Simulation summary

ωB97M-V/SMD//B3LYP-D4 gives the second intermediate in the aqueous oxidation of the Ga-P bond of Ga(OH)2(H2O)-PH2 (a cluster model of GaP) by H2O2 (4 further explicit waters, etchant at 1 mol/L, multistep oxidation; at this point: with the bond whole and a new group other than water on the metal) a Wiberg index of the scissile Ga–P bond to the leaving group of 0.46, an IAO charge on the central Ga atom of 1.19 e and an intrinsic atomic orbital (IAO) charge of the departing phosphorus of 0.24 e.

ωB97M-V/SMD//B3LYP-D4 predicts that the second transition state in the aqueous oxidation of the Ga-P bond of Ga(OH)2(H2O)-PH2 (a cluster model of GaP) by H2O2 with H3O⁺ (3 further explicit waters, etchant at 1 mol/L, its parts already together, multistep oxidation; at this point: Ga-O forms and 2 H transfers) has a Wiberg index of the scissile Ga–P bond to the leaving group of 0.50, an IAO charge on the central Ga atom of 1.21 e, an intrinsic atomic orbital (IAO) charge of the departing phosphorus of 0.26 e and a Wiberg bond order of the Ga–O bond being formed of 0.37.